{"formula": "Ca2Hg5In", "sg": "Amm2, no. 38", "xc": "r2SCAN+rVV10", "density [g/cm³]": 10.33, "energy relative to competing phases [meV per atom]": 13, "cohesive energy of the solid [eV atom⁻¹]": 1.79, "total DOS at the Fermi energy [per eV per atom]": 0.39}
{"formula": "Sc4Ta2C5", "sg": "P-3m1, no. 164", "xc": "r²SCAN", "density [g/cm³]": 6.90, "energy relative to competing phases [meV per atom]": 50, "cohesive energy of the solid [eV atom⁻¹]": 7.10, "total DOS at the Fermi energy [per eV per atom]": 0.24}
{"formula": "La2MgTe3Se", "sg": "Pnma, no. 62", "xc": "r²SCAN", "density [g/cm³]": 4.82, "energy relative to competing phases [meV per atom]": 74, "cohesive energy of the solid [eV atom⁻¹]": 4.40}
{"formula": "CdBe3Te4", "sg": "I-42m, no. 121", "xc": "r²SCAN", "density [g/cm³]": 5.31, "energy relative to competing phases [meV per atom]": 40, "cohesive energy of the solid [eV atom⁻¹]": 3.14}
{"formula": "Zn4In2O7", "sg": "P6_3/mmc, no. 194", "xc": "r²SCAN", "density [g/cm³]": 6.11, "energy relative to competing phases [meV per atom]": 79, "cohesive energy of the solid [eV atom⁻¹]": 3.99}
{"formula": "La7PdTa7MoO32", "sg": "P1", "xc": "r²SCAN", "density [g/cm³]": 7.53, "energy relative to competing phases [meV per atom]": 46, "cohesive energy of the solid [eV atom⁻¹]": 7.07}
{"formula": "LaYSe3", "sg": "Cmcm, no. 63", "xc": "r2SCAN+rVV10", "density [g/cm³]": 5.63, "energy relative to competing phases [meV per atom]": -1, "cohesive energy of the solid [eV atom⁻¹]": 5.62}
{"formula": "SrYScHf2N5", "sg": "R3m, no. 160", "xc": "r²SCAN", "density [g/cm³]": 8.21, "energy relative to competing phases [meV per atom]": 13, "cohesive energy of the solid [eV atom⁻¹]": 6.54, "total DOS at the Fermi energy [per eV per atom]": 0.14}
{"formula": "LiMgRuIrSi2", "sg": "P222_1, no. 17", "xc": "r²SCAN", "density [g/cm³]": 6.39, "energy relative to competing phases [meV per atom]": 59, "cohesive energy of the solid [eV atom⁻¹]": 4.93, "total DOS at the Fermi energy [per eV per atom]": 0.25}
{"formula": "PdTi2AsTe2", "sg": "R-3m", "xc": "r²SCAN", "density [g/cm³]": 7.23, "energy relative to competing phases [meV per atom]": 114, "cohesive energy of the solid [eV atom⁻¹]": 4.19, "total DOS at the Fermi energy [per eV per atom]": 0.72}
{"formula": "Hf6TiN8", "sg": "Fm-3m, no. 225", "xc": "PBEsol", "density [g/cm³]": 11.68, "energy relative to competing phases [meV per atom]": 1, "total DOS at the Fermi energy [per eV per atom]": 0.27}
{"formula": "CsNdTe2", "sg": "R-3m", "xc": "HSE06", "density [g/cm³]": 5.26, "energy relative to competing phases [meV per atom]": -85}
{"formula": "TaCoB3", "sg": "Cmcm", "xc": "r²SCAN", "density [g/cm³]": 10.52, "cohesive energy of the solid [eV atom⁻¹]": 6.80, "total DOS at the Fermi energy [per eV per atom]": 0.238}
{"formula": "cadmium uranate", "sg": "Cmmm, no. 65", "xc": "r²SCAN", "density [g/cm³]": 8.05, "energy relative to competing phases [meV per atom]": -54, "cohesive energy of the solid [eV atom⁻¹]": 5.64}
{"formula": "NiGeSi2P4", "sg": "I-42m, no. 121", "xc": "r²SCAN", "density [g/cm³]": 3.63, "energy relative to competing phases [meV per atom]": 15, "cohesive energy of the solid [eV atom⁻¹]": 4.17}
{"formula": "In2GaAs3", "sg": "P3m1", "xc": "r²SCAN", "density [g/cm³]": 5.45, "energy relative to competing phases [meV per atom]": 29, "cohesive energy of the solid [eV atom⁻¹]": 3.09}
{"formula": "Sr6Ag3Te8", "sg": "R-3m, no. 166", "xc": "r²SCAN", "density [g/cm³]": 5.29, "energy relative to competing phases [meV per atom]": 48, "cohesive energy of the solid [eV atom⁻¹]": 3.63, "total DOS at the Fermi energy [per eV per atom]": 0.36}
{"formula": "Na2ThIr4Si4", "sg": "I4/mmm, no. 139", "xc": "r²SCAN", "density [g/cm³]": 9.62, "cohesive energy of the solid [eV atom⁻¹]": 5.78, "total DOS at the Fermi energy [per eV per atom]": 0.52}
{"formula": "Os2IrP6", "sg": "Pnnm, no. 58", "xc": "r²SCAN", "density [g/cm³]": 9.36, "energy relative to competing phases [meV per atom]": 71, "cohesive energy of the solid [eV atom⁻¹]": 5.46, "total DOS at the Fermi energy [per eV per atom]": 0.30}
{"formula": "ZrTaRu2", "sg": "Fm-3m, no. 225", "xc": "r2SCAN+rVV10", "density [g/cm³]": 12.08, "energy relative to competing phases [meV per atom]": 56, "cohesive energy of the solid [eV atom⁻¹]": 7.44, "total DOS at the Fermi energy [per eV per atom]": 0.74}
{"formula": "GdPaO4", "sg": "P4/mmm", "xc": "r²SCAN", "density [g/cm³]": 9.53, "energy relative to competing phases [meV per atom]": -168, "cohesive energy of the solid [eV atom⁻¹]": 7.59}
{"formula": "KScGeO4", "sg": "Pnma, no. 62", "xc": "r2SCAN+rVV10", "density [g/cm³]": 3.39, "energy relative to competing phases [meV per atom]": 77, "cohesive energy of the solid [eV atom⁻¹]": 5.52}
{"formula": "MgCd2ZnS4", "sg": "I-42m", "xc": "r²SCAN", "density [g/cm³]": 3.98, "energy relative to competing phases [meV per atom]": 19, "cohesive energy of the solid [eV atom⁻¹]": 3.18}
{"formula": "Al2GeO5", "sg": "C2/c, no. 15", "xc": "r²SCAN", "density [g/cm³]": 4.75, "energy relative to competing phases [meV per atom]": 24, "cohesive energy of the solid [eV atom⁻¹]": 5.88}
{"formula": "Cs2Mg5B4N8", "sg": "C2/c, no. 15", "xc": "r²SCAN", "density [g/cm³]": 2.85, "energy relative to competing phases [meV per atom]": 13, "cohesive energy of the solid [eV atom⁻¹]": 4.83}
{"formula": "NaNbTe2", "sg": "P-6m2, no. 187", "xc": "r2SCAN+rVV10", "density [g/cm³]": 6.10, "energy relative to competing phases [meV per atom]": 21, "cohesive energy of the solid [eV atom⁻¹]": 3.98}
{"formula": "Sc37Si30S7", "sg": "Immm, no. 71", "xc": "r²SCAN", "density [g/cm³]": 3.37, "energy relative to competing phases [meV per atom]": 10, "cohesive energy of the solid [eV atom⁻¹]": 5.28, "total DOS at the Fermi energy [per eV per atom]": 0.41}
{"formula": "Nb2Co3Ge", "sg": "P6_3/mmc, no. 194", "xc": "r²SCAN", "density [g/cm³]": 8.82, "cohesive energy of the solid [eV atom⁻¹]": 5.40, "total DOS at the Fermi energy [per eV per atom]": 0.628}
{"formula": "ScTi2W4C7", "sg": "R-3m, no. 166", "xc": "r²SCAN", "density [g/cm³]": 10.90, "energy relative to competing phases [meV per atom]": 7, "cohesive energy of the solid [eV atom⁻¹]": 7.54, "total DOS at the Fermi energy [per eV per atom]": 0.25}
{"formula": "laitakarite (Bi4Se3)", "sg": "R-3m", "xc": "r2SCAN+rVV10", "density [g/cm³]": 8.30, "cohesive energy of the solid [eV atom⁻¹]": 2.92, "total DOS at the Fermi energy [per eV per atom]": 0.045}
{"formula": "VCoB3", "sg": "Cmcm, no. 63", "xc": "PBEsol", "density [g/cm³]": 6.19, "energy relative to competing phases [meV per atom]": -4, "total DOS at the Fermi energy [per eV per atom]": 0.34}
{"formula": "Nb2MoO6(SO4)2", "sg": "R-3", "xc": "r2SCAN+rVV10", "density [g/cm³]": 3.88, "energy relative to competing phases [meV per atom]": 24, "cohesive energy of the solid [eV atom⁻¹]": 5.52}